First-principles data

GeMg2N4Si (Pc), -1% uniaxial strain along [100]
functional: HSE06@PBE
computed band gap: 5.01 eV

iridium cobalt nickel silicide (Ir2CoNi5Si8) (Pm)
functional: DFT (PBE)
computed band gap: 0.00 eV